Within r²SCAN+D3(BJ), Br2 Cl4 Pd1 Se2 [P-1, No. 2] (at p = 4 GPa) is found to have a min. optical phonon freq. at Γ (imag. as negative) of 54.56 1/cm.
Within PET-OMat-S (machine-learned potential), Al1 As3 In5 Sb3 [P3m1, No. 156] is found to have a min. optical phonon freq. at Γ (imag. as negative) of 23.14 1/cm, an orientation-averaged phonon thermal conductivity at 300 K of 5.140 W m⁻¹ K⁻¹, a κ_L (⊥ c, 300 K) of 5.603 W m⁻¹ K⁻¹, a κ_L,c(300 K) of 4.216 W m⁻¹ K⁻¹ and a lattice thermal conductivity (κ_xx + κ_yy + κ_zz)/3 at 300 K with one isotope per element of 5.152 W m⁻¹ K⁻¹.
Within MACE-MPA-0 (machine-learned potential), Fe1 Hf2 Li1 O6 [R3, No. 146] is found to have a min. optical phonon freq. at Γ (imag. as negative) of 107.5 1/cm.
Ga1 In1 Li2 Se4 [I-4, No. 82] (+3% uniaxial deformation along [001], cell otherwise fixed) was studied in r2SCAN, where its min. optical phonon freq. at Γ (imag. as negative) equals 70.68 1/cm, its mean electronic dielectric constant ε_∞ equals 5.334, its static refractive index n(0) averaged over directions equals 2.310 and its linear birefringence (e-ray index minus o-ray index) equals 0.107.